First-principles data

With DFT-LDA, we obtain for PtPdCo<sub>2</sub>Si<sub>4</sub> in Pm a density of electronic states g(E) within roughly 0.4 eV on either side of the Fermi level of 0.288 states/eV per atom.